* C₁₇H₁₂Mn₂O₅ in #31: r2SCAN+rVV10 shifted to the HSE06 gap refractive index at long wavelengths 1.99, electronic permittivity 3.98, refractive index at 589 nm 2.10, birefringence at long wavelengths 0.074, birefringence at 589 nm 0.144, Abbe number 11
* Ni6InTe2 in I4mm: r²SCAN resistivity times mean free path along worst axis 62.0 ×10⁻¹⁶ Ω m²
* Zn₃SnSb₃ in #148: r2SCAN+rVV10 states at the Fermi level 0.29 per eV per atom
* Rb₂KCo₂F₇ in #44: r2SCAN+U distance to the next valence band of its spin 0.00 eV
* Ti₂RuCu in #123: r²SCAN wavelength (dip in reflectance) 480 nm, reflectance (dip in reflectance) 45 %
* Tb₃DyN₄ in #221: r²SCAN nearest neighbours (Dy–N) 2.46 Å, nearest neighbours (Tb–N) 2.46 Å
* Pb4ZnTiNb2O12 in Pm: r²SCAN energy of formation -2.2 eV per atom
* ScRhCuIn in F-43m: r²SCAN interband ε2 (0.5 eV) 69, interband ε2 (0.75 eV) 30, interband ε2 (1 eV) 11, interband ε2 (1.25 eV) 12, interband ε2 (1.5 eV) 19, interband ε2 (2 eV) 9.9